First-principles data

At the PBE0-D3(BJ)//ωB97X-D3(BJ) level, the gas-phase dissociative ionization e⁻ + Co(C2Me2)(CO)(NO) → Co(C2Me2)(CO) + NO⁺ + 2 e⁻ (C2Me2: 2-butyne) (remark: not checked against measurements) shows a thermodynamic threshold (T = 0 K) of 11.68 eV.
At the PBEsol ΔSCF on r²SCAN+rVV10 geometries level, a Ge atom (bonded to 3 Cu of the surface) of reacted GeI4 (split into GeI (on Cu) and 3 × I (on Cu)) on clean Cu(111) (surface concentration Γ = 1.14 nm⁻²) (remark: not checked against measurements; a 3p hole stands in for the 3d one; other products may be lower) shows an EB(Ge 3d5/2) + Φ(adsorbate-free surface) − EB(Ge 3d5/2 of Ge bonded to 4 I in gas-phase GeI4) of -4.06 eV.